r2SCAN molecular dynamics predicts that one impact of a neutral 25 eV Cl atom on pristine Mo(110) (normal impact on a slab at 0 K, aimed 0.1 Å away from the topmost Mo, with a top Mo atom 0.10 Å off the incident axis and another Mo, 2.1 Å deep, 1.47 Å off it) (remark: not checked against measurements; one trajectory, not a mean) has an exit energy of the reflected Cl of 4.90 eV, a fraction of incident energy retained by the reflected Cl of 19.6 %, an angle of emergence of the backscattered Cl from the normal of 20 degrees and a Cl scattering angle on reflection (0 = undeflected) of 160 degrees. r2SCAN gives interstitial F in amorphous In-Ga-Zn oxide (In:Ga:Zn = 1:2:1) (remark: a learned potential made the glass; not checked against measurements; a lower hop is often missed; one hop doesn't show how mobile it is) a σ(Em,min) over sites, F single hop, q = -1 of 0.34 eV. HSE06 gives Hf0.5Zr0.5O2:Ag (Pca2₁, 6.25% cation-site substitution, 4.69% of O sites vacant for charge balance) (zero pressure, one Hf15Zr15Ag2O61 SQS) (remark: not checked against measurements) an a-axis lattice constant of 5.243 Å, a b-axis lattice parameter of 5.057 Å and a unit-cell edge c of 5.108 Å. rev-vdW-DF2//r2SCAN+rVV10 predicts that the ligand transfer F* + SiHCl(CH3)2 → H* + SiFCl(CH3)2, which hands H to a top Li atom (originally bonded to 5 F) on LiF(100) (1.18 nm² cell) (remark: r2SCAN+rVV10 missed its lab check on barriers; a lower path may exist; a surface atom is also pulled from its site; the product has a lower form; the saddle may be that of another motion) has an overall energy barrier, desorption included (largest energy rise from any state to any later state) of 3.24 eV. DD-PBE0 predicts that F on O's site in amorphous In-Ga-Zn oxide (In:Ga:Zn = 5:1:3) (at an O site originally bonded to Zn at 1.90 Å, Zn at 2.10 Å, In at 2.11 Å, In at 2.15 Å) (remark: a learned potential made the glass; not checked against measurements; one site in one model) has a Fermi level, counted upwards from the conduction band minimum, at which the ion takes two electrons and parts into a neutral O vacancy and a distant ion (charge +1) of 0.48 eV. CCSD(T)//ωB97X-D3(BJ) gives the gas-phase dissociation NiCpF → NiCp + F (remark: not checked against measurements) a bond dissociation energy (BDE) at 0 K of 5.24 eV. HSE06 on r2SCAN geometries predicts that an O atom (bonded to 3 Zn; to 4 Zn without the defect; 3.20 Å from the defect) at an O vacancy holding one H (charge +1; as H on metal; the missing O was bonded to 4 Zn; nearest metals Zn at 1.9 Å, Zn at 2.0 Å, Zn at 2.1 Å, Zn at 2.1 Å and Zn at 3.5 Å) in amorphous indium zinc oxide with an atomic In:Zn ratio of 1:5 (remark: such values missed their lab check; a learned potential made the glass) has an oxygen-17 quadrupolar coupling C_Q of 4.69 MHz. r2SCAN on HSE06 geometries predicts that Cl on O's site next to a vacancy of O in monoclinic ZrO2 (space group P21/c) (charge 0, spin 1/2, on the O site with 3 Zr at a mean 2.09 Å and the O site with 3 Zr at a mean 2.09 Å, about C1 symmetry, nucleus: Zr with 6 O at 2.03 to 2.32 Å, 4.01 Å from the atom with the most spin) has an atomic spin population (Voronoi partitioning) of -0.043 electrons. TASK on r2SCAN geometries gives InP (space group F-43m) doped with 3.1×10²⁰ cm⁻³ N occupying 1.56% of the P sublattice (ordered neutral dopants, r2SCAN+rVV10 lattice parameters of the pristine host, spin-orbit coupling neglected) (remark: the same calculation in HSE06 missed its lab check) a calculated doping-induced change in the separation of the host-like conduction and valence band edges of -0.398 eV. HSE06 ΔSCF on r2SCAN geometries predicts that a pair made of Ca on the Al site and Sc on the Al site in 2H-AlN (charge -1, atom: Ca with 4 N at 2.20 to 2.24 Å, part of the defect) (remark: such values missed their lab check, which had only other elements) has a Ca 2p XPS chemical shift vs. Ca on the Al site (q = -1) of 0.02 eV. r2SCAN with HSE06 band edges gives Mo on the Si site in zircon (ZrSiO4) (remark: such peaks were too low in GaN) a peak emission energy Eem for electron capture at charge +2 (if radiative) of 2.30 eV. HSE06 gives a pair made of N on the O site and the Cu interstitial in corundum (Al2O3) (charge +2, spin 1, about C1 symmetry, nucleus: N with 4 Al at 1.90 to 2.03 Å and 1 Cu at 1.94 Å, part of the defect, 1.94 Å from the atom with the most spin) an isotropic part of the nitrogen-14 hyperfine tensor of 5.89 MHz, an axial part b of the ¹⁴N hyperfine interaction (A∥ = a_iso + 2b) of 11.6 MHz, a quadrupolar coupling constant CQ for nitrogen-14 of 4.12 MHz, an electric field gradient asymmetry parameter of 0.25, an atomic spin population (Voronoi partitioning) of 0.435 electrons and a s contribution to the site's PAW-sphere spin magnetisation of 0.010 electrons. rev-vdW-DF2 predicts that the decomposition of SiH3N(CH3)2* into SiH2N(CH3)2* and H* over the Mo/Si-terminated (110) facet of MoSi2 in its tetragonal phase has a breaking Si-H bond distance at the TS of 1.92 Å, a transition-state imaginary-mode wavenumber with immobile slab atoms, sign dropped of 54 1/cm, a net QTAIM charge on the adsorbate in the transition state of -0.38 e and a zero-point vibrational energy correction to the forward reaction barrier of 0.00 eV. HSE06 on r2SCAN geometries gives an O atom (bonded to 1 In, 1 Ga and 2 Zn; to 1 In and 3 Zn without the defect; 2.79 Å from the defect) at interstitial H (charge +1; as a hydroxyl; nearest metals Ga at 2.3 Å, In at 2.7 Å, In at 2.7 Å, In at 2.9 Å and In at 2.9 Å) in amorphous In-Ga-Zn-O (In:Ga:Zn = 3:1:2) (remark: such values missed their lab check; a learned potential made the glass; includes a lasting rearrangement of the glass; the sign means little, as η is near 1) an oxygen-17 quadrupolar coupling C_Q of -3.26 MHz. PBEsol gives RuSi (space group Pm-3m) (shear plane (110), shear direction [001], constant isotropic confining pressure 8 GPa, all other stresses relaxed, stress and strain zeroed after pressurization) (remark: past the first instability in r2SCAN) a true shear stress τ at γ = 14% of 14.7 GPa, a true shear stress τ at γ = 17.5% of 17.3 GPa, a true shear stress τ at γ = 21% of 18.9 GPa, a true shear stress τ at γ = 24.5% of 19.7 GPa, a true shear stress τ at γ = 28% of 20.0 GPa and a true shear stress τ at γ = 31.5% of 20.0 GPa. RPBE on r2SCAN+rVV10 geometries predicts that a shorted capacitor of polar (Pca21) Hf0.5Zr0.5O2 (001) between W(110) electrodes (8 cation planes thick, ordered alloy, bcc W strained to fit the film, single domain, polarization counted from cubic fluorite, with Si in place of all the outermost cations at its top interface, polarized toward the top interface) (remark: not checked against measurements) has an out-of-plane electric field in the film (negative when opposite to the polarization) of -0.6 MV/cm. r2SCAN gives a pair made of Ge on the Si site and Hf on the Si site in β-Si3N4 (overall spin moment 1 μB when the defect charge is -1, 0 μB when it is -2, metastable arrangement when it is -1) (remark: it has rearranged away from the named sites; one charge is never the lowest (negative U); one vibration describes it poorly; such barriers missed their lab check, and real ones can be far lower) a classical activation energy for electron capture at charge -1, from the CC diagram of 1.73 eV, a Marcus barrier for electron capture in charge state -1 of 0.37 eV, a hole capture barrier Eb (classical, CCD, initial charge state q = -2) of 0.95 eV and a Marcus barrier height for hole trapping at the defect with charge -2 of 0.19 eV. r2SCAN gives Mn on the Mg site in rutile MgF2 a nearest-neighbour distance dNN of Mn (neighbour: F), charge 0 of 2.07 Å and an off-centre displacement of the Mn atom at charge 0 of 0.00 Å. HSE06 predicts that Ag on the Ce site in ceria (CeO2) (chemical potentials referenced to the elemental phases) (remark: a hybrid suits this metal reservoir poorly; not checked against measurements) has a midgap formation energy of 13.56 eV, a lowest-formation-energy charge state at midgap of -1 e, a formation energy at the VBM for charge state +4 of 8.71 eV, a formation energy at the VBM for charge state +2 of 10.75 eV, a formation energy at the VBM for charge state -1 of 15.37 eV and a formation energy at the VBM for charge state -3 of 19.20 eV. HSE06 on r2SCAN geometries gives Zn2SnO4 (P4122), with 6.25% of Zn replaced by Zr (1.5 × 10^21 cm^-3) (neutral dopant in a periodic supercell, site coordinated by 6 O, undoped r2SCAN lattice parameters, site symmetry 2, without SOC) (remark: not checked against measurements; another form is close in energy, and other methods may prefer it) a penetration of the Fermi level into the rigid conduction band of the undoped host filled with as many electrons of 1.938 eV and a density of states at EF with the host bands unperturbed and EF shifted to give the same electron concentration of 3.4e+21 per eV per cm³. r2SCAN+rVV10//rev-vdW-DF2 predicts that HI adsorbate on NiAl(100), Al-terminated (remark: the same calculation in rev-vdW-DF2 missed its lab check on binding energies; some starts fell apart, so it may be short-lived) has a harmonic ΔG_ads at 200 °C, 10 Pa of 0.71 eV, a harmonic ΔG_ads at 300 °C, 10 Pa of 0.91 eV and a harmonic ΔG_ads at 400 °C, 10 Pa of 1.11 eV. r2SCAN+rVV10 gives zinc-blende-type Al0.75Sc0.25N alloyed with Zn and Zr at cation fractions of 4.17% and 4.17%, respectively (zero pressure, one Al32Sc12Zr2Zn2N48 SQS) a volume/cation of 23.14 Å^3. r2SCAN predicts that an O atom (bonded to 1 In and 2 Ga at 1.87 to 2.29 Å) in amorphous In-Ga-Zn oxide (In:Ga:Zn = 2:3:1) (defect-free, quenched sample 5) (remark: such values missed their lab check; a learned potential made the glass) has an oxygen-17 quadrupolar coupling C_Q of 5.68 MHz and a quadrupolar asymmetry parameter ηQ of 0.49. PBEsol on r2SCAN geometries predicts that vacancy-mediated Rh diffusion in Ru2Al3 (space group I4/mmm) (begun from Rh on an Al site and an Al vacancy, lowest pair configuration with Rh relocated to an Ru site) (remark: not checked against measurements; the host rearranges differently round the pair and the lone vacancy) has a vacancy–solute binding energy, positive for attraction of 0.73 eV. rev-vdW-DF2 gives the reaction Rh(acac)(cod)* + O* → Rh(CH3C(O)CHC(CH2)O)(cod)* + OH* on Rh(111) precovered with 5.1 O per nm² (1.57 nm² cell, acac: acetylacetonate, cod: 1,5-cyclooctadiene) a breaking C-H bond distance at the TS of 1.42 Å, a dTS(H-O), forming bond of 1.18 Å, a transition-state imaginary-mode wavenumber with immobile slab atoms, sign dropped of 1119 1/cm, a net QTAIM charge on the adsorbate in the transition state of -0.60 e and a zero-point vibrational energy correction to the forward reaction barrier of -0.14 eV. r2SCAN gives a vacant As site close to the coherent, pseudomorphic In0.5Ga0.5As/InP(001) interface (distance into In0.5Ga0.5As from interface 1: 3.7 Å, first coordination shell of 2 Ga and 2 In) (remark: one site in one model; one charge is only metastable; the same calculation in HSE06 missed its lab check) a +3/+1 trap level above the In0.5Ga0.5As valence band edge of -0.48 eV and a +1/0 trap level above the In0.5Ga0.5As valence band edge of 0.52 eV. r2SCAN gives an O atom (bonded to 2 In and 2 Zn at 1.99 to 2.21 Å) in amorphous In-Zn oxide (In:Zn = 1:2) (defect-free, quenched sample 5) (remark: such values missed their lab check; a learned potential made the glass) an oxygen-17 quadrupolar coupling C_Q of 2.88 MHz and a quadrupolar asymmetry parameter ηQ of 0.58. r2SCAN+rVV10 predicts that an O atom (bonded to H and C; donating an H bond to F) of intact adsorbed acetic acid on amorphous HfO2 with 6.7 F per nm² (coverage 0.84 per nm²) (remark: one small patch, and a learned potential made the glass; the surface is metastable, as it has a lower form; at best metastable, as a reacted form is lower; a bond of the surface opens) has a r(O-H) of 1.00 Å, a r(O-C) of 1.30 Å, a hydrogen-bond distance from the donated H to the F acceptor of 1.56 Å and a perpendicular height above the outermost heavy atom of the adsorbate-free substrate of 0.6 Å. r2SCAN predicts that a Ga atom (bonded to 5 O; to 4 O without the defect; 3.79 Å from the defect) at an O vacancy with two H 3.9 and 4.1 Å away (charge 0; as two H on metals; the missing O was bonded to 3 Ga; the metals nearest to the vacant site are Ga at 2.1 Å, Ga at 2.1 Å, Ga at 2.8 Å, Ga at 2.9 Å and Ga at 2.9 Å) in amorphous In-Ga oxide (In:Ga = 1:5) (remark: such values missed their lab check; a learned potential made the glass; includes a lasting rearrangement of the glass) has a ⁷¹Ga C_Q of 16.1 MHz and a quadrupolar asymmetry parameter ηQ of 0.62. rev-vdW-DF2 gives atomic N adsorbed on Si-terminated CoSi2(111) precovered with 5.4 SiCl per nm² (1.12 nm² cell) (remark: the surface itself rearranges) a work-function difference between the surface with and without the adsorbate of 0.11 eV. transition-state theory on RPBE with PBEsol's prefactor gives a single niobium adatom at a close-packed step of V(110) (remark: the same calculation in r2SCAN+rVV10 missed its lab check on barriers; the program warned about an electronic state) a per-path rate constant for hopping along the foot of the step at 25 °C of 6.1e+08 s⁻¹, a per-path rate constant for hopping along the foot of the step at 100 °C of 3.2e+09 s⁻¹, a per-path rate constant for hopping along the foot of the step at 250 °C of 2.1e+10 s⁻¹ and a per-path rate constant for hopping along the foot of the step at 400 °C of 6e+10 s⁻¹. rev-vdW-DF2 gives the reaction Mo(NH)F4* + H* → Mo(NH)F3* + HF* on Mo/N-terminated β-Mo2N(001) (remark: this method missed its lab check; only an estimate, as no saddle converged) an activation barrier from reactants adsorbed at infinite separation of 2.05 eV.